Simulation summary

1. orthorhombic calcium molybdenum oxide (CaMo2O5) in Pmmn, same cell size and shape as CaV2O5: DFT-PBEsol mean density of states in a window of roughly ±0.4 eV centred on E_F 0.555 states/eV per atom
2. rhombohedral gallium aluminum phosphide (Ga3Al4P7) in R3m, same cell size and shape as Ga3Al4As7: HISS+SOC calculated E_gap 2.59 eV
3. rhombohedral ordered Cd0.25Hg0.75Se0.25Te0.75 in R3m: PET-MAD-S 1.6 (machine-learned potential) E_f -0.32 eV/atom
4. orthorhombic yttrium nickel phosphide (Y2NiP) in Amm2: HSE12s calculated E_gap 0.00 eV
5. tetragonal scandium gold fluoride (ScAuF4) in P4/mmm: r2SCAN+D3(BJ)-ATM (remark: doubtful) m_h* (harmonic average over directions) 2.405 mₑ
6. Pt3Au2Cu in P-3m1, -1% uniaxial strain along [1-100]: DFT-PBEsol calculated E_gap 0.00 eV
7. tetragonal ordered Sn0.5Si0.25Ge0.25O2 in I-4m2: DFT (r2SCAN) (remark: without LO-TO splitting) ω_max(Γ) 970 cm-1
8. tetragonal strontium aluminum tantalum oxide (Sr2AlTaO6) in P4/mmm: DFT-PBEsol cell volume per atom 12.0 Å^3/atom
9. AgAlGe in F-43m: PET-OMAD-S (machine-learned potential) (remark: without LO-TO splitting) ω_max(Γ) 228 cm-1
10. orthorhombic Ti3GeO8 in Pmmm: r2SCAN+D3(BJ) lowest q = 0 optical phonon frequency ν_opt (minus sign if imaginary) -39.59 cm-1, mean electronic dielectric constant ε_∞ 6.192, isotropically averaged refractive index n(λ → ∞) 2.489
11. TiSnPt2S7Te in Cm: hybrid DFT (HSE06) calculated E_gap 0.90 eV
12. orthorhombic beryllium zinc sulfide (BeZnS2) in Pmn2_1: DFT-PBEsol ε(0) 8.3
13. tetragonal ordered AlP0.25As0.5Sb0.25 in I-42m, ε_[100] = +2%, uniaxial: DD-RSH-CAM calculated minimum direct energy gap 1.740 eV
14. tetragonal Mo-Al compound MoAl in P4/mmm: hybrid DFT (HSE06) mean density of states in a window of roughly ±0.2 eV centred on E_F 0.491 states/eV per atom, ⟨v_F⟩ 8.253 10⁵ m/s
15. orthorhombic V-W-Ir-Au compound VWIrAu in Pmmm: hybrid DFT (HSE06) lowest q = 0 optical phonon frequency ν_opt (minus sign if imaginary) 66.39 cm-1
16. tetragonal ordered NaIn0.5Ga0.5Se2 in I-4, at p = 1.5 GPa: DFT-PBEsol (remark: doubtful: it relaxed to a cell whose proportions differ from the given one's by over 8%) lowest q = 0 optical phonon frequency ν_opt (minus sign if imaginary) 46.40 cm-1
17. Al4GeO8 in C2/m, +2% uniaxial strain along [100]: DSH calculated E_gap 7.99 eV
18. rhombohedral gallium aluminum antimonide (GaAl6Sb7) in R3m: DFT (LDA) m_h* (harmonic average over directions) 0.158 mₑ
19. orthorhombic Ti-W compound TiW in Pmm2: DFT (LDA) cell volume per atom 15.6 Å^3/atom
20. FeCoGe4 in Cmmm: DFT (r2SCAN) cell parameter a 8.110 Å, unit cell dimension b 8.129 Å, unit-cell parameter c 3.021 Å, density 6.759 g/cc, average nearest-neighbour interatomic distance 2.295 Å, mean nearest-neighbour (NN) distance of iron for a coordination number of 6 2.308 Å
21. trigonal CsNaPH in P3m1: SG4 lowest q = 0 optical phonon frequency ν_opt (minus sign if imaginary) 82.52 cm-1, mean electronic dielectric constant ε_∞ 4.929, isotropically averaged refractive index n(λ → ∞) 2.220
22. orthorhombic Li3Rh6SiGe2 in Immm: PET-MAD-S 1.6 (machine-learned potential) v_t (polycrystal) 3.374 km/s, Θ_D (elastic) 482.7 K
23. rhombohedral ordered PbS0.5Te0.5 in R-3m, at p = 2 GPa: r2SCAN+rVV10 lowest q = 0 optical phonon frequency ν_opt (minus sign if imaginary) 56.39 cm-1
24. CoRh7 in Fm-3m: DFT (r2SCAN) (remark: not the ground state) E_f 0.01 eV/atom